First-principles data

Q: What does HSE06 give for a Si DB backed by three Si atoms near the Si(001)/HfSiO₄ interface (0.5 Å into the Si from interface 2, the lower (001) face of Si against HfSiO4, total charge 0, reaction: Si-Cl + H2O → Si-OH + HCl) (remark: one path at one site in one model; not checked against measurements)?
A: The initial-state energy relative to the isolated neutral passivated site and gas-phase H₂O is -0.40 eV and the EFS relative to isolated neutral passivated site + H₂O(g) is 0.92 eV.

Q: What does r2SCAN+rVV10 give for an O₂Si≡Si• centre near the SiO₂/Si(110) interface (1.4 Å into the amorphous SiO2 from interface 1, total charge 0, reaction: Si-Cl + H2O → Si-OH + HCl) (remark: one path at one site in one model; not checked against measurements)?
A: The initial-state energy relative to the isolated neutral passivated site and gas-phase H₂O is -0.47 eV and the EFS relative to isolated neutral passivated site + H₂O(g) is -0.51 eV.